Simulation summary

I4̄2d silica(110)/I4/mmm bismuth oxytelluride (101) heterointerface by r²SCAN+rVV10 with HSE06 band edges => Ec(film) - Ec(substrate) 3.96 eV
Pbca PdSe2(001) on P21/c NdS2(100) by r²SCAN+rVV10 with HSE06 band edges (remark: 4f levels left out) => Ec(film) - Ec(substrate) 0.24 eV
R3̄m GST124(0001)/I4₁/a calcium molybdate (001) heterointerface by r²SCAN+rVV10 with HSE06 band edges (remark: this method missed its lab check) => Ec(film) - Ec(substrate) -1.09 eV
Pm-3m SrZrO3(100) on Fm-3m PbTe(100) by r²SCAN+rVV10 with HSE06 band edges (remark: this method missed its lab check) => Ec(film) - Ec(substrate) 2.49 eV
I4₁/a calcium tungstate (001)/R3̄m Bi₂Te₂Se(0001) heterointerface by r²SCAN+rVV10 with HSE06 band edges (remark: this method missed its lab check) => Ec(film) - Ec(substrate) 2.37 eV
Pm3̄m cesium lead chloride (110)/Pm3̄m RbHgF₃(110) heterointerface by r²SCAN+rVV10 with HSE06 band edges (remark: this method missed its lab check) => Ec(film) - Ec(substrate) 0.40 eV
P42/mnm MgF2(110) on F-43m InSb(110) by r²SCAN+rVV10 with HSE06 band edges (remark: this method missed its lab check) => Ec(film) - Ec(substrate) 3.22 eV
Pnma lead bromide (001)/C2/m arsenic telluride (001) heterointerface by r²SCAN+rVV10 with HSE06 band edges (remark: this method missed its lab check) => Ec(film) - Ec(substrate) 0.75 eV
P4/nmm BiOI(001) on P63/mmc MoSe2(0001) by r²SCAN+rVV10 with HSE06 band edges (remark: this method missed its lab check) => Ec(film) - Ec(substrate) -0.99 eV
F4̄3m SiGe(110)/F4̄3m zinc sulfide (110) heterointerface by HSE06 (remark: not checked against measurements) => Ec(film) - Ec(substrate) -0.22 eV
Fd3̄m silicon(100)/Pnma lead bromide (001) heterointerface by r²SCAN+rVV10 with HSE06 band edges (remark: this method missed its lab check) => Ec(film) - Ec(substrate) 0.00 eV
F4̄3m yttrium platinum antimonide (110)/I4mm PZT 50/50 (100) [perovskite (110)] heterointerface by r²SCAN+rVV10 with HSE06 band edges (remark: this method missed its lab check) => Ec(film) - Ec(substrate) 0.42 eV
P2₁/m Bi₂In₄S₉(001)/P4/nmm tin monoxide (001) heterointerface by r²SCAN+rVV10 with HSE06 band edges (remark: this method missed its lab check) => Ec(film) - Ec(substrate) 0.72 eV
Pmn21 Cu2HgSiS4(010) on R-3m GeSb2Te4(0001) by r²SCAN+rVV10 with HSE06 band edges (remark: this method missed its lab check) => Ec(film) - Ec(substrate) 0.23 eV
Fd3̄m silicon(100)/Fm3̄m lead sulfide (100) heterointerface by r²SCAN+rVV10 with HSE06 band edges (remark: this method missed its lab check) => Ec(film) - Ec(substrate) 0.58 eV
P3₁21 barium zincate (101̄0)/I4/mmm bismuth oxyselenide (101) heterointerface by r²SCAN+rVV10 with HSE06 band edges => Ec(film) - Ec(substrate) 2.37 eV
Fm-3m PbSe(110) on I41/amd ZrSiO4(100) by r²SCAN+rVV10 with HSE06 band edges (remark: this method missed its lab check) => Ec(film) - Ec(substrate) -2.51 eV
Pnma BiCuS₂(001)/Pnma InSbS₃(001) heterointerface by r²SCAN+rVV10 with HSE06 band edges (remark: this method missed its lab check) => Ec(film) - Ec(substrate) -0.36 eV
C2/c Bi₂Se₃O₁₀(110)/P2₁/c PrCuS₂(110) heterointerface by r²SCAN+rVV10 with HSE06 band edges (remark: 4f levels left out; this method missed its lab check) => Ec(film) - Ec(substrate) -1.05 eV
Fd3̄m germanium(100)/I4̄2d magnesium germanium phosphide (001) heterointerface by r²SCAN+rVV10 (remark: this method missed its lab check) => Ec(film) - Ec(substrate) -0.27 eV
Fm3̄m lead telluride (100)/Fm3̄m magnesium oxide (100) heterointerface by r²SCAN+rVV10 with HSE06 band edges (remark: this method missed its lab check) => Ec(film) - Ec(substrate) -4.50 eV
P4₂/mnm magnesium tantalate (100)/P4/nmm lead fluorobromide (001) heterointerface by r²SCAN+rVV10 with HSE06 band edges (remark: this method missed its lab check) => Ec(film) - Ec(substrate) 0.27 eV
Cmcm tantalum(V) nitride (110)/Cmc2₁ Bi₂GeO₅(100) heterointerface by r²SCAN+rVV10 with HSE06 band edges (remark: this method missed its lab check) => Ec(film) - Ec(substrate) 0.37 eV
Pbca zinc monoantimonide (001)/Pmn2₁ copper selenophosphate (010) heterointerface by r²SCAN+rVV10 with HSE06 band edges (remark: this method missed its lab check) => Ec(film) - Ec(substrate) 0.29 eV
R3̄m SnSb₂Te₄(0001)/C2/c bismuth vanadate (010) heterointerface by r²SCAN+rVV10 with HSE06 band edges (remark: this method missed its lab check) => Ec(film) - Ec(substrate) -0.19 eV
Cmc2₁ bismuth metasilicate (100)/F4̄3m aluminum arsenide (110) heterointerface by r²SCAN+rVV10 with HSE06 band edges (remark: this method missed its lab check) => Ec(film) - Ec(substrate) -0.66 eV
F4̄3m indium arsenide (110)/Pm3̄m cesium lead fluoride (110) heterointerface by r²SCAN+rVV10 with HSE06 band edges => Ec(film) - Ec(substrate) -1.16 eV
R3c BiAlO₃(112̄0)/Pm3̄m strontium titanate (110) heterointerface by r²SCAN+rVV10 with HSE06 band edges => Ec(film) - Ec(substrate) 0.19 eV
Pnnm bismuth oxysulfide (110)/I4/mmm barium orthoplumbate (112) heterointerface by r²SCAN+rVV10 with HSE06 band edges (remark: this method missed its lab check) => Ec(film) - Ec(substrate) 0.16 eV
I4̄3d bismuth germanate (110)/F4̄3m zinc telluride (110) heterointerface by r²SCAN+rVV10 with HSE06 band edges (remark: this method missed its lab check) => Ec(film) - Ec(substrate) -0.29 eV
Ia-3 Lu2O3(110) on I-43d Bi4Si3O12(110) by r²SCAN+rVV10 with HSE06 band edges (remark: this method missed its lab check) => Ec(film) - Ec(substrate) 1.25 eV
I4̄2d silver aluminum selenide (101)/I4/mmm bismuth oxyselenide (112) heterointerface by r²SCAN+rVV10 with HSE06 band edges => Ec(film) - Ec(substrate) 1.48 eV